Formula & Symmetry & Case & Theory & Remark & Result \\
\hline
lithium gold phosphide LiAuP$_2$ & Cc & neutral antisite Li on the P sublattice (5-fold site), 32-atom supercell & M06-2X & doubtful & calculated widest gap in the density of states around E$_F$ 2.657 eV; calculated energy of the lowest unoccupied state relative to the highest occupied state 2.657 eV \\
PdNi$_4$ intermetallic & - & (110)-oriented slab, parent-cubic {210} orientation, thickness of about 8 Å, with replacement of the outermost nickel by platinum & HSE06 & - & magnetic moment 0.70 μ_B/atom \\
Au3Sn2Sb & - & (110) film, about 13 Å thick (on the ordered crystal's own axes), with Ge for the outermost Sn & HSE06 & - & calculated band gap 0.00 eV \\
Hf$_3$Zr$_5$In$_2$Bi$_2$ intermetallic & Imm2 & - & r2SCAN & - & volume 22.7 A^3/atom \\
In$_8$N$_5$As$_3$ & P3m1 & Zn at the In position (site 2 of 8), 1 of 24 replaced & r2SCAN & - & unit-cell edge length a 3.772 angstrom; c 25.35 angstrom; mean distance between the dopant and its 3 nearest neighbours 2.154 angstrom; change in cell volume per atom -0.936 % \\
magnesium zinc telluride MgZn$_2$Te$_3$ & Cc & Se at the Te position (site 3 of 3), 1 of 18 replaced & PET-OMAD-S (machine-learned potential) & - & energy of substitution -0.47 eV \\
zirconium nickel silicide Zr$_2$NiSi$_2$ & C2/m & (010) face, 5.8 Å thick layer & r2SCAN & - & ⟨d$_{NN}$⟩ 2.457 angstrom; geometric slab thickness excluding atomic radii 4.137 angstrom; separation of the closest pair of atoms 2.183 angstrom \\
HfZr3Co4 & Pmmm & neutral Zr vacancy (site 2 of 2), 32-atom cell, from the pure elements & r2SCAN & - & defect formation energy 0.84 eV \\
MnPtCuAl intermetallic & - & (110)-oriented slab, ≈11 Å thick, Al → In substitution at the outermost Al sites & HSE06 & - & calculated band gap 0.00 eV \\
Sc$_4$Pd$_2$AgIn intermetallic & R-3m & (10-10) face, 6.8 Å thick layer & r2SCAN+rVV10 & - & average DOS within approximately ±0.2 eV of the Fermi level 0.672 states/eV per atom \\
Cu6InO8 & I4/mmm & - & r2SCAN & - & unit-cell edge length a 6.457 angstrom; c 9.128 angstrom \\
TaWAu intermetallic & P4/nmm & (100) face, 6.6 Å thick layer & r2SCAN & - & E$_{vac}$ − E$_F$ 4.20 eV \\
M-terbium orthotantalate(010) slab & - & 5.5 Å thick layer & PBEsol & - & ⟨d$_{NN}$⟩ 1.911 angstrom; geometric slab thickness excluding atomic radii 4.655 angstrom; separation of the closest pair of atoms 1.846 angstrom \\
Hf2TaNbGe2 & Immm & (100) surface, 7.6 Å film & v2-sregTM & - & E$_{vac}$ − E$_F$ 4.20 eV \\
aluminum carbide Al$_2$C & P6$_3$/mmc & neutral C vacancy, in the carbon-rich limit, using a cell of 54 atoms & SCAN+rVV10 & doubtful: it includes the strain energy of another functional's geometry & defect formation energy 2.39 eV \\
copper phosphide Cu$_2$P & - & (111)-oriented slab, slab thickness of about 12 Å & HISS+SOC & - & E$_{vac}$ − E$_F$ 5.12 eV \\
HfSnGe$_2$O$_8$ & Imm2 & neutral antisite Sn on the Ge sublattice (site 1 of 2), 36-site supercell, all Δμ = 0 relative to the elemental phases & SevenNet-0 (machine-learned potential) & - & defect formation energy -0.08 eV \\
SrCa$_2$MgAu$_4$ intermetallic & R-3m & Cu at the Mg position, 1 of 4 replaced & AM05 & - & average DOS within approximately ±0.4 eV of the Fermi level 0.480 states/eV per atom \\
cadmium tin tungsten oxide CdSnWO$_6$ & P4$_2$nm & - & r2SCAN & - & ΔE$_f$ -1.91 eV per atom \\
MgHfCu4 & F-43m & Pt substituting for Cu, 1 in 16 & LDA & - & average DOS within approximately ±0.4 eV of the Fermi level 0.466 states/eV per atom \\
niobium silver tin carbide Nb$_4$AgSnC$_2$ & P-6m2 & neutral Ag vacancy, 32-site supercell, all Δμ = 0 relative to the elemental phases & HSE06 & doubtful: it includes the strain energy of another functional's geometry & defect formation energy 1.78 eV \\
MoReS$_3$Te & Pm & Sb at the Mo position (3-fold site), 1 of 4 replaced & r2SCAN & doubtful: it includes the strain energy of another functional's geometry & energy of substitution 3.48 eV \\
P$_2$WO$_8$ & C2/m & Si at the P position (site 2 of 2), 1 of 8 replaced & BEEF-vdW & doubtful: it includes the strain energy of another functional's geometry & energy of substitution 0.09 eV \\
In$_4$NAs$_2$Sb & R3m & neutral In vacancy (next to 3 As and 1 Sb), 32-site supercell, all Δμ = 0 relative to the elemental phases & MACE-MPA-0 (machine-learned potential) & - & defect formation energy 1.67 eV \\